DFT results

| Compound | Space group | Case | Method | Theoretical bandgap [eV] | experiment |
|---|---|---|---|---|---|
| 2H-Ge | - | (10-10) biaxial strain, ε = +3.6% | HSE06 hybrid DFT | 0.31 | - |
| AsNbO₄ | Cmmm | - | HSE06@PBE | 1.34 | - |
| CdI2-type HfSe₂ | - | (0001) biaxial strain, ε = -0.5% | GW (G₀W₀@PBE) | 0.82 | unstrained HfSe2 (P-3m1): band gap = 1.13 eV |
| RuVO₄ | P-42₁m | - | DFT (PBE) | 0.00 | - |
| MoZr₂N₃ | P-3m1 | - | PBE+rVV10L | 0.00 | - |
| Mg₄CdS₅ | R3m | - | optB88-vdW | 2.18 | - |
| LaPd₅ | P6/mmm | (0001) biaxial strain, ε = -1.5% | SCAN | 0.00 | - |
| InGaPSb | P3m1 | at 1.5 GPa | DFT-LDA | 0.00 | - |
| hexagonal Y₂O₃ | P-3m1 | - | PBE0@PBE | 6.76 | Y2O3 (cubic, Ia-3): band gap = 5.6 eV |
| Pb2HfSnO6 | P4/mmm | - | HSE06@PBE | 3.62 | - |
| rutile-type ZrO2 | P42/mnm | +2.4% biaxial strain in the (100) plane | r2SCAN meta-GGA | 3.97 | ZrO2 (phase not stated): band gap = 5.8 eV (gate oxide) |
| Ga4SbP3As2 | Cm | - | DFT (PBEsol) | 0.16 | - |
| TaIrO₄ | P2₁/c | - | DFT (PBEsol) | 0.18 | - |
| Nb₂Ge₃C₅ | R3m | cell parameters taken from Nb₂Si₃C₅ | DFT (PBEsol) | 0.00 | - |
| 3C-SiC | F-43m | (001) biaxial strain, ε = +0.5% | HSE06@PBE | 2.17 | unstrained SiC (3C, F-43m): band gap = 2.2 eV (bulk) |
| KNbO3 | Pm-3m | +1.5% shear strain between [001] and [110] | HSE03 | 2.48 | - |